DFT results

DFT-r2SCAN gives a Zn atom (bonded to 3 O and 1 H; to 4 O without the defect; 1.72 Å from the defect) at an O vacancy holding one H (charge +1; as H on metal; the missing O was bonded to 2 Ga and 1 Zn; nearest metals Ga at 1.7 Å, Zn at 1.8 Å, Ga at 2.1 Å, Zn at 3.6 Å and In at 3.6 Å) in a-InGaZnO4 cooled at a rate of 3 × 10¹² K/s (remark: such values missed their lab check; a learned potential made the glass; includes a lasting rearrangement of the glass) a quadrupole coupling C_Q of ⁶⁷Zn of 24.0 MHz and a field-gradient asymmetry η of 0.54.